Calculated properties

optB88-vdW//rev-vdW-DF2 run on IrO2 adsorbed on the Ir(111) surface (remark: the same calculation in rev-vdW-DF2 missed its lab check on binding energies) finished: harmonic free energy of adsorption at 10 Pa and 200 °C = -2.72 eV, harmonic free energy of adsorption at 10 Pa and 300 °C = -2.44 eV, harmonic free energy of adsorption at 10 Pa and 400 °C = -2.17 eV
r2SCAN+rVV10//rev-vdW-DF2 run on cyclopentadiene molecule adsorbed on the (10-11) face of ruthenium (remark: the same calculation in rev-vdW-DF2 missed its lab check on binding energies; some starts fell apart, so it may be short-lived) finished: harmonic free energy of adsorption at 10 Pa and 200 °C = -1.84 eV, harmonic free energy of adsorption at 10 Pa and 300 °C = -1.56 eV, harmonic free energy of adsorption at 10 Pa and 400 °C = -1.27 eV
r2SCAN+rVV10//rev-vdW-DF2 run on NO adsorbate on the Si termination of hexagonal MoSi2(10-11) (remark: the same calculation in rev-vdW-DF2 missed its lab check on binding energies; some starts fell apart, so it may be short-lived) finished: harmonic free energy of adsorption at 10 Pa and 200 °C = -1.34 eV, harmonic free energy of adsorption at 10 Pa and 300 °C = -1.07 eV, harmonic free energy of adsorption at 10 Pa and 400 °C = -0.81 eV
rev-vdW-DF2 run on Al(CH3)2F adsorbed on the Mo(110) surface (remark: this method missed its lab check on binding energies; a pose with a barely broken bond is lower; some starts fell apart, so it may be short-lived) finished: harmonic free energy of adsorption at 10 Pa and 200 °C = -0.39 eV, harmonic free energy of adsorption at 10 Pa and 300 °C = -0.11 eV, harmonic free energy of adsorption at 10 Pa and 400 °C = 0.16 eV
rev-vdW-DF2 run on O2 adsorbed on the W(110) surface (remark: this method missed its lab check on binding energies; some starts fell apart, so it may be short-lived) finished: harmonic free energy of adsorption at 10 Pa and 200 °C = -0.47 eV, harmonic free energy of adsorption at 10 Pa and 300 °C = -0.24 eV, harmonic free energy of adsorption at 10 Pa and 400 °C = -0.02 eV
r2SCAN+rVV10//rev-vdW-DF2 run on C2H2 on Ni-terminated δ-Ni2Si(100), indexed with b < a < c (remark: the same calculation in rev-vdW-DF2 missed its lab check on binding energies) finished: harmonic free energy of adsorption at 10 Pa and 200 °C = -1.09 eV, harmonic free energy of adsorption at 10 Pa and 300 °C = -0.83 eV, harmonic free energy of adsorption at 10 Pa and 400 °C = -0.57 eV
rev-vdW-DF2 run on SiBr2I2/TiSi2(021) adsorption system (C49 phase, Si outermost layer, axes ordered a < c < b) (remark: this method missed its lab check on binding energies; some starts fell apart, so it may be short-lived) finished: harmonic free energy of adsorption at 10 Pa and 200 °C = 0.81 eV, harmonic free energy of adsorption at 10 Pa and 300 °C = 1.08 eV, harmonic free energy of adsorption at 10 Pa and 400 °C = 1.35 eV
rev-vdW-DF2 run on cyclo-CH2CH2CH2CH2CH2CH2CH2CH2 adsorbed on Rh(211) (remark: this method missed its lab check on binding energies) finished: harmonic free energy of adsorption at 10 Pa and 200 °C = 0.22 eV, harmonic free energy of adsorption at 10 Pa and 300 °C = 0.47 eV, harmonic free energy of adsorption at 10 Pa and 400 °C = 0.73 eV
rev-vdW-DF2 run on CH3NH2 adsorbed on the Ni(111) surface (remark: this method missed its lab check on binding energies) finished: harmonic free energy of adsorption at 10 Pa and 200 °C = 0.10 eV, harmonic free energy of adsorption at 10 Pa and 300 °C = 0.35 eV, harmonic free energy of adsorption at 10 Pa and 400 °C = 0.59 eV
r2SCAN+rVV10//rev-vdW-DF2 run on CH3NCH2 on the Al-terminated (001) surface of θ-phase CuAl2 (remark: the same calculation in rev-vdW-DF2 missed its lab check on binding energies) finished: harmonic free energy of adsorption at 10 Pa and 200 °C = -1.29 eV, harmonic free energy of adsorption at 10 Pa and 300 °C = -1.01 eV, harmonic free energy of adsorption at 10 Pa and 400 °C = -0.74 eV
RPBE//rev-vdW-DF2 run on CH3C(O)CHCCH2 on the Al/Sc-terminated (111) surface of Al3Sc (remark: the same calculation in rev-vdW-DF2 missed its lab check on binding energies) finished: harmonic free energy of adsorption at 10 Pa and 200 °C = -0.28 eV, harmonic free energy of adsorption at 10 Pa and 300 °C = 0.03 eV, harmonic free energy of adsorption at 10 Pa and 400 °C = 0.34 eV